* lanthanum titanium niobium oxide (LaTiNbO₆) (C2): r2SCAN meta-GGA energy above the ground-state hull 14 meV/atom, energy of cohesion 6.95 eV atom⁻¹, density ρ 5.27 g/cm³